Computed values

NbAs (space group I41md, no. 109) was studied in WC, where its polycrystalline shear modulus in the Voigt-Reuss-Hill approximation equals 94.80 GPa, its polycrystalline Young's modulus (Hill) equals 241.2 GPa, its elastic tensor component C11 equals 289.2 GPa, its elastic tensor component C12 equals 152.8 GPa, its elastic tensor component C13 equals 121.3 GPa and its elastic tensor component C33 equals 234.8 GPa.
Within PET-MAD-S 1.6 (machine-learned potential), Li2BiPF12 (space group P-1, no. 2) is found to have a polycrystalline shear modulus in the Voigt-Reuss-Hill approximation of 17.31 GPa, a polycrystalline Young's modulus (Hill) of 39.78 GPa, a Poisson's ratio νH in the Hill approximation of 0.149, a longitudinal wave speed cL in a polycrystal of 3.193 km s⁻¹, a S-wave velocity of the polycrystalline material of 2.051 km s⁻¹ and a θD from the mean sound velocity of 291.7 K.
Within GGA-PBE, SnSi7 (space group R3m, no. 160) (+1% isotropic strain within the (0001) plane) is found to have a volume of 22.5 A^3/atom.
Within GFN1-xTB (tight binding), Al3PAs2 (space group P3m1, no. 156) is found to have a lowest optical phonon frequency at Γ (imaginary shown as negative) of 45.71 1/cm.
A two-dimensional crystal of Bi2Sb2SeTe5 was studied in GGA-PBEsol (remark: doubtful), where its ionization potential (IP) equals 5.17 eV.
SnGeSi14 (space group P-42m) was studied in GFN1-xTB (tight binding), where its volume equals 22.6 A^3/atom.
Experiment gives Si (Fd-3m) a transverse speed of sound of 5.41 km/s. Experiment gives Si (phase not stated) a Debye temperature of 645 K (listed as high-temperature value). Within spline MEAM (force field), lonsdaleite Si is found to have a S-wave velocity of the polycrystalline material of 4.722 km s⁻¹ and a θD from the mean sound velocity of 577.2 K.
Within r2SCAN+D3(BJ), CuSe2O5 (space group C2/c) (-1.5% biaxial strain in the (010) plane) (remark: not the ground state) is found to have a net magnetization of 0.12 μB per atom.